Simulation summary

crystal & symmetry & case & method & remark & result \\
\hline
sphalerite ZnTe & - & P dopant on a Zn site ($\mathrm{P_{Zn}}$), 1 out of 16 & HSE12s & doubtful & net magnetic moment of the simulation cell (spin only) 1 Bohr magnetons; largest local magnetic moment (spin contribution) 0.267 Bohr magnetons \\
Co1 Fe1 Ni1(001) surface & Pnma & d$_{slab}$ = 11.2 Å & PBEsol & - & net spin moment 1.65 μ_B/atom \\
As2 Li3 Y1 & - & film with its surfaces parallel to the (10-10) planes, thickness t ≈ 11 Å (ordered-cell indices), Ag substitution at the outermost Li sites & PBEsol & - & EA 4.78 eV \\
As1 Ga3 P1 Sb1 & Pmn2$_1$ & Sn dopant on a Ga site ($\mathrm{Sn_{Ga}}$) (next to 1 As, 2 P and 1 Sb), 1 out of 12 & r2SCAN+D3(BJ) & doubtful: it includes the strain energy of another functional's geometry & substitutional energy 1.47 eV \\
2H-NbS$_2$ & - & Ga dopant on a Nb site ($\mathrm{Ga_{Nb}}$), 1 out of 8 & rev-vdW-DF2 & - & substitutional energy 3.97 eV \\
Ca1 Cu1 La1 Te3 & P2$_1$/m & - & HSE06 & - & theoretical band gap 1.14 eV \\
Ag2 Au3 Cu1 Zn8 & Pm & - & PET-OMat-S (machine-learned potential) & - & bulk modulus K 85 GPa \\
C3 Si4 Sn1 & Cm & - & HSEsol & - & theoretical band gap 0.00 eV \\
Ba1 S3 V1(110) surface & C222$_1$ & d$_{slab}$ = 22.9 Å & r2SCAN+D3(BJ) & - & net spin moment 0.20 μ_B/atom \\
B1 C15 K16 & P2 & - & MS0 & - & largest local magnetic moment (spin contribution) 0.309 Bohr magnetons \\
F1 I2 La1 & P6$_3$/mmc & atomically thin sheet, number of layers: 1 & BLYP+D3(BJ) & - & cleavage energy 0.51 J/m^2 \\
Mg3 Pb5 S7 Se1 & Cm & neutral Se antisite on the Pb site ($\mathrm{Se_{Pb}}$) (site 2 of 5), 48 atoms per supercell & HSE06 & - & theoretical largest eigenvalue gap in the neighborhood of the Fermi level 0.832 eV; theoretical gap between the highest occupied and lowest unoccupied levels 0.832 eV \\
Heusler MnCo$_2$Sn & - & Mg dopant on a Mn site ($\mathrm{Mg_{Mn}}$), 1 out of 8 & PBEsol & - & density of electronic states g(E) within roughly 0.4 eV on either side of the Fermi level 0.494 states/eV per atom; spin polarisation of the electronic states near the Fermi level 43.20 %; net magnetic moment of the simulation cell (spin only) 35.29 Bohr magnetons; largest local magnetic moment (spin contribution) 3.165 Bohr magnetons \\
Mo1 Nb2(001) surface & I4/mmm & d$_{slab}$ = 14.6 Å & WC & - & vacuum work function 3.82 eV \\
Al1 As2 Ga4 In1 N4 & P1 & - & PET-MAD-S 1.6 (machine-learned potential) & - & ΔE$_f$ -0.48 eV per atom \\
Ga1 Pt4 Sc5 & P4/mmm & - & HSE06 & doubtful: it includes the strain energy of another functional's geometry & ΔE$_f$ -1.25 eV per atom \\